Simulation summary

1. LuPdGe in Imm2, r2SCAN structure, axes a < c < b: r2SCAN + Boltzmann transport with a constant mean free path (remark: this method missed its lab check; so anisotropic that a polycrystal's value can lie far from the mean) 295 K ordinary Hall coeff. (low field, B along a, − for electrons, + for holes) 1.95 ×10⁻¹⁰ m³/C, ordinary R_H at 295 K (H ∥ b, low-field limit, negative if electron-like) 6.21 ×10⁻¹⁰ m³/C, low-field ordinary R_H (295 K, H ∥ c) 4.75 ×10⁻¹⁰ m³/C, orientation-averaged normal Hall coefficient at 295 K (low field, negative for n-type conduction) 4.30 ×10⁻¹⁰ m³/C
2. VP2 in C2/m, structure optimized with r2SCAN, axes chosen so that a > c > b: LAK + Boltzmann transport with a constant mean free path (remark: the same calculation in r2SCAN missed its lab check; a component's sign depends on the scattering that is assumed) orientation-averaged normal Hall coefficient at 295 K (low field, negative for n-type conduction) -2.66 ×10⁻¹⁰ m³/C
3. YPtGe2 in Immm, r2SCAN structure, axes a < b < c: LAK + Boltzmann transport with a constant relaxation time (remark: the same calculation in r2SCAN missed its lab check on Hall coefficients for a constant mean free path; so anisotropic that a polycrystal's value can lie far from the mean) 295 K ordinary Hall coeff. (low field, B along a, − for electrons, + for holes) 12.2 ×10⁻¹⁰ m³/C, ordinary R_H at 295 K (H ∥ b, low-field limit, negative if electron-like) 3.86 ×10⁻¹⁰ m³/C, low-field ordinary R_H (295 K, H ∥ c) 7.66 ×10⁻¹⁰ m³/C, orientation-averaged normal Hall coefficient at 295 K (low field, negative for n-type conduction) 7.90 ×10⁻¹⁰ m³/C